Computed values

compound & space group & case & theory & displacement of P off the lattice site [Å] \\
\hline
molybdenum & #229 & H_i–P_Mo defect pair, 108-atom host supercell, defects separated by 2.08 Å, no host atom adjacent to both, 3 molybdenum atoms next to the hydrogen & r2SCAN & 0.38 \\